First-principles data

CoPt (Pnma) by DFT (PBEsol) => lowest optical phonon at the zone centre (negative if imaginary) 96.38 cm⁻¹
hexagonal RbBaAs (P-62m, no. 189) by r2SCAN meta-GGA => lowest optical phonon at the zone centre (negative if imaginary) -29.19 cm⁻¹
monoclinic C3H5AuFN (P21/m, no. 11) by r2SCAN+D3(BJ) => lowest optical phonon at the zone centre (negative if imaginary) 33.39 cm⁻¹
trigonal Ta2Mo3C2N3 (P3m1, no. 156) by MACE-MPA-0 (machine-learned potential) => lowest optical phonon at the zone centre (negative if imaginary) 51.77 cm⁻¹
RbAg3I6 (Cmmm) by PET-MAD-S 1.6 (machine-learned potential) => lowest optical phonon at the zone centre (negative if imaginary) -25.11 cm⁻¹
monoclinic C12H12S4 (P21/c, no. 14), at 8 GPa by r2SCAN+D3(BJ) => lowest optical phonon at the zone centre (negative if imaginary) 41.68 cm⁻¹
hexagonal Sc4GaC2Bi (P-6m2, no. 187) by HSE06 hybrid DFT => lowest optical phonon at the zone centre (negative if imaginary) 52.74 cm⁻¹
hexagonal CsHgNO3Cl2 (P63/mmc, no. 194) by MACE-MPA-0 (machine-learned potential) => lowest optical phonon at the zone centre (negative if imaginary) -59.95 cm⁻¹
tetragonal NaLiZnTe2 (I-4m2, no. 119) by DFT (PBEsol) => lowest optical phonon at the zone centre (negative if imaginary) 40.46 cm⁻¹
cubic ZrIr7 (Fm-3m, no. 225) by PET-OMat-S (machine-learned potential) => lowest optical phonon at the zone centre (negative if imaginary) 88.58 cm⁻¹
CrRh2Ni9 (P4/mmm) by MACE-MPA-0 (machine-learned potential) => lowest optical phonon at the zone centre (negative if imaginary) 98.49 cm⁻¹
cubic CsSnCl3 (Pm-3m) by r2SCAN meta-GGA => lowest optical phonon at the zone centre (negative if imaginary) -70.97 cm⁻¹
monoclinic Ca2PdIr3Ge2P2 (C2, no. 5) by PET-OMat-S (machine-learned potential) => lowest optical phonon at the zone centre (negative if imaginary) 64.48 cm⁻¹
tetragonal LaPt2Ga2 (P4/nmm, no. 129) by HSE06 hybrid DFT => lowest optical phonon at the zone centre (negative if imaginary) 53.50 cm⁻¹
tetragonal Rb2CdSnTe4 (I-42m, no. 121) by DFT (PBEsol) => lowest optical phonon at the zone centre (negative if imaginary) 36.19 cm⁻¹
tetragonal BeMgO2 (I-42d, no. 122) by DFT (PBEsol) => lowest optical phonon at the zone centre (negative if imaginary) 303.3 cm⁻¹